DFT results

optB88-vdW predicts that SnGeSi10 [Pm] (remark: doubtful: it includes the strain energy of another functional's geometry) has an energy of mixing from GeSi5 and SnSi5 in the P21/m structure of 5.027 meV/atom.